r²SCAN run on Fe3Rh [P4/mmm] finished: highest magnetic moment on any atom = 3.15 μB, magnetic polarization J = 2.23 T, magnitude of the spin polarization at the Fermi level = 39 %, energy of the lowest non-ferromagnetic order relative to the ferromagnetic state = 99 meV per magnetic atom; vs expt.: Fe0.75Rh0.25 (alloy): saturation moment per atom = 2.39 μB (0 K)